The reaction MoO2Cl2 → MoO2Cl* + Cl* (dissociative adsorption) on Si(100)-p(2×2) with tilted dimers and no adsorbates (1.18 nm² simulation cell) was studied in r2SCAN+rVV10 (remark: not checked against measurements), where its reaction energy (from the separated reactants to the product) equals -3.75 eV. Within rev-vdW-DF2, the dissociation of adsorbed CH$_{3}$N(C)CH$_{2}$C(CH$_{2}$)O into adsorbed CH$_{3}$N(C)CH$_{2}$C(CH)O and H on Ni(111) (remark: not checked against measurements) is found to have a reaction energy (each species adsorbed separately) of 0.03 eV. Within optB88-vdW//rev-vdW-DF2, the reaction cyclo[C(CH3)(O)CHCHCHCH]* → (MeCp)* + O* on Rh(211) (remark: not checked against measurements) is found to have a reaction energy (each species adsorbed separately) of -0.92 eV. Within r2SCAN+rVV10//rev-vdW-DF2, the reaction Ni(cyclo[C(CHCH3)CHCHCHCH])* → Ni* + cyclo[C(CHCH3)CHCHCHCH]* on Ni-terminated δ-Ni2Si(100) (axes b < a < c) (remark: this method puts whole depositions too far uphill) is found to have a reaction energy (each species adsorbed separately) of 0.65 eV. The ligand transfer F* + AlCl(CH3)2 → Cl* + AlF(CH3)2, which hands Cl to a top Si atom (originally bonded to 3 O and 1 F) on α-cristobalite SiO2(101) with 4.9 F per nm² (1.63 nm² cell) was studied in RPBE//r2SCAN+rVV10 (remark: not checked against measurements; the by-product is still bonded), where its reaction energy (from the separated reactants to the adsorbed products, before desorption) equals 1.04 eV and its desorption energy of the gaseous product equals -0.73 eV. Within rev-vdW-DF2//r2SCAN+rVV10, the reaction O-H* + Hf(MeCp)2Me2 → O-Hf(MeCp)2Me* + CH4 (Hf(MeCp)2Me2 = dimethylbis(methylcyclopentadienyl)hafnium) on a-TiO$_{2}$ with a surface OH coverage of 4.1 per nm² (1.46 nm² periodic slab model) (remark: not checked against measurements; one patch of a glass that a learned potential made) is found to have a reaction energy (from the separated reactants to the adsorbed products) of -2.94 eV, a reaction energy (from the separated reactants to the separated products) of -2.69 eV and a desorption energy of the gaseous product of 0.25 eV. Within r2SCAN+rVV10, the reaction Ru(EtCp)* + H2 → RuH* + EtCpH on amorphous WO3 with 4.1 OH per nm² (a model of tungsten's native oxide), carrying the product of O-H* + Ru(EtCp)2 → O-Ru(EtCp)* + EtCpH (1.46 nm² cell) (remark: not checked against measurements; one patch of a glass that a learned potential made; the reference surface relaxed to a lower form) is found to have a reaction energy (from the separated reactants to the separated products) of 2.94 eV. The reaction N-H* + HfCl4 → N-HfCl3* + HCl on β-Si$_{3}$N$_{4}$(0001) surface terminated with 6.0 OH nm⁻² and 6.0 NH nm⁻² (1.50 nm² periodic slab model) was studied in optB88-vdW//r2SCAN+rVV10 (remark: not checked against measurements; other bonds change too; the slab has a lower form), where its reaction energy (from the separated reactants to the adsorbed products) equals 0.11 eV, its reaction energy (from the separated reactants to the separated products) equals 0.56 eV and its desorption energy of the gaseous product equals 0.44 eV. Within optB88-vdW//rev-vdW-DF2, the reaction ring-C6* → chain-C6* on Mo(110) (chain-C6: a chain of bare carbon atoms, ring-C6: a ring of bare carbon atoms) (remark: not checked against measurements) is found to have a reaction energy (each species adsorbed separately) of -1.20 eV. Within r2SCAN+rVV10//rev-vdW-DF2, the dissociation of adsorbed CH$_{3}$CCHC into adsorbed CH$_{2}$CCHC and H on Ru(10-15) (remark: not checked against measurements) is found to have a reaction energy (each species adsorbed separately) of -0.23 eV. The reaction Ru(tmm)(CO)3 → Ru(tmm)(CO)2* + CO (Ru(tmm)(CO)3 = tricarbonyl(trimethylenemethane)ruthenium) at a full inhibitor layer of (dimethylamino)trimethylsilane (bound by SiMe3(NMe2) + H* → SiC3H9* + C2H7N; 2.5 per nm²) on a-Si$_{2}$N$_{2}$O (NH$_{2}$: 1.7 nm⁻², OH: 3.4 nm⁻², NH: 3.4 nm⁻²) (1.18 nm² periodic slab model) was studied in r2SCAN+rVV10 (remark: not checked against measurements; a spectator ligand has slipped on or left its metal; its edge-sharing tetrahedra may be unusually reactive; one patch of a glass that a learned potential made; the slab has a lower form), where its reaction energy (from the separated reactants to the adsorbed products) equals 2.14 eV and its reaction energy (from the separated reactants to the separated products) equals 2.27 eV. The reaction OH* + MeSO3H → O3SMe* + H2O (surface group's replacement) on hydroxylated monoclinic HfO$_{2}$(-111) with 2.3×10¹⁴ cm⁻² terminal and 2.3×10¹⁴ cm⁻² bridging OH groups (1.31 nm² simulation cell) was studied in r2SCAN+rVV10 (remark: not checked against measurements), where its reaction energy (from the separated reactants to the separated products) equals -1.29 eV, its reaction energy (from the separated reactants to the separated products, at the best site found) equals -1.72 eV, its reaction energy (from the separated reactants to the adsorbed products, before desorption) equals -2.62 eV and its desorption energy of the gaseous product equals 1.33 eV. Within rev-vdW-DF2, the reaction C2H2* → 2 CH* on Si-terminated MnP-type RhSi(011) (axes b < a < c) (remark: not checked against measurements) is found to have a reaction energy (each species adsorbed separately) of 1.62 eV. the reaction CH$_{3}$CH$_{2}$C* → CH$_{3}$CHC* + H* on Ru/Si-terminated CsCl-type RuSi(110) was studied in optB88-vdW//rev-vdW-DF2 (remark: not checked against measurements), where its reaction energy (each species adsorbed separately) equals 0.04 eV. Within RPBE//r2SCAN+rVV10, the etch step Cl2(g) → 2 Cl (each on 1 Ti) (Cl2 breaking its Cl-Cl bond) on bare TiN(100) (1.16 nm² cell) (remark: not checked against measurements) is found to have a reaction energy (from the separated reactants to the product) of -4.28 eV. the reaction Ni(CH3C(O)CHC(CH2)O)(acac)* → Ni(acac)* + CH3C(O)CHC(CH2)O* on Si-terminated NiSi2(111) (acac: acetylacetonate) was studied in optB88-vdW//rev-vdW-DF2 (remark: this method puts whole depositions too far uphill), where its reaction energy (each species adsorbed separately) equals -0.63 eV. Within optB88-vdW//r2SCAN+rVV10, the reaction Hf(NMe2)4 → C8H23HfN4* + H* (by C-H scission; Hf(NMe2)4 = tetrakis(dimethylamido)hafnium) at a full inhibitor layer of bis(dimethylamino)dimethylsilane (bound by SiMe2(NMe2)2 → SiC6H17N2* + ½ H2; 1.2 per nm²) on bare (111) face of platinum (1.67 nm² periodic slab model) (remark: not checked against measurements; other bonds change too) is found to have a reaction energy (from the separated reactants to the adsorbed products) of -1.33 eV. loss of one H atom from adsorbed CH$_{3}$NHCH$_{2}$CH$_{2}$N(CH$_{3}$)CH$_{3}$ to the surface, forming CH$_{3}$N(CH$_{3}$)CH$_{2}$CH$_{2}$NCH$_{3}$* and H*, on Si-terminated CoSi$_{2}$(111) was studied in optB88-vdW//rev-vdW-DF2 (remark: not checked against measurements), where its reaction energy (each species adsorbed separately) equals -0.15 eV. CH$_{3}$N(C)CH$_{2}$* + O* -> CH$_{3}$N(C)CH* + OH* on W (110) was studied in rev-vdW-DF2 (remark: not checked against measurements), where its reaction energy (each species adsorbed separately) equals 0.83 eV. the elementary step CH$_{3}$* → CH$_{2}$* + H* on the Al-terminated (110) surface of γ-TiAl was studied in RPBE//rev-vdW-DF2 (remark: not checked against measurements), where its reaction energy (each species adsorbed separately) equals -0.19 eV. The reaction Cl* + H* → HCl(g) (recombinative desorption) at neighbouring atoms of two dimers in one row (Ge-Cl and Ge-H) on hydrogen-covered Ge$_{0.875}$Sn$_{0.125}$ (001) surface with 2×1 periodicity, apart from the reaction site, with in-plane lattice constrained to germanium (ε = −1.9%) (2.56 nm² simulation cell) was studied in r2SCAN+rVV10 (remark: not checked against measurements; one random arrangement of the alloy), where its reaction energy (to the separated products) equals 2.16 eV, its reaction energy (to the adsorbed products, before desorption) equals 2.02 eV and its desorption energy of the gaseous product equals 0.15 eV. the reaction Rh(C2H4)(Cp)* → Rh(Cp)* + C2H4* on Al/Rh-terminated RhAl(110) was studied in RPBE//rev-vdW-DF2 (remark: this method puts whole depositions too far uphill), where its reaction energy (each species adsorbed separately) equals -0.94 eV. the reaction AlI$_{3}$* + CuCl* → AlClI$_{3}$* + Cu* on the Al-terminated θ-CuAl$_{2}$(001) surface was studied in rev-vdW-DF2 (remark: this method puts whole depositions too far uphill; an adsorbate has partly split; the surface itself rearranges), where its reaction energy (each species adsorbed separately) equals 0.20 eV. the reaction CHCCHCCH* → CHCCH* + CHC* on Si-terminated PtSi(011) (axes b < a < c) was studied in r2SCAN+rVV10//rev-vdW-DF2 (remark: not checked against measurements), where its reaction energy (each species adsorbed separately) equals 0.53 eV.